| Compound | Case | Theory | Remark | Number of contacts per unit area between film N and electrode Mo atoms [per nm²] | Smallest interatomic separation between film-side N and electrode-side Mo [angstrom] | avg. contact length, film N to electrode Mo [angstrom] | Number of contacts per unit area between film Al and electrode Mo atoms [per nm²] | Smallest interatomic separation between film-side Al and electrode-side Mo [angstrom] | avg. contact length, film Al to electrode Mo [angstrom] |
|---|---|---|---|---|---|---|---|---|---|
| wurtzite Al0.86Sc0.14N(0001) sandwiched between short-circuited Mo-terminated MoN(0001) electrodes | 8 cation planes thick, ordered alloy with zigzag chains of the rarer cation, NiAs-type MoN strained to fit the film, abrupt single-domain model, at the interface that the polarization points away from | r2SCAN+rVV10 | not checked against measurements | 21.4 | 2.14 | 2.35 | 19.7 | 2.70 | 2.99 |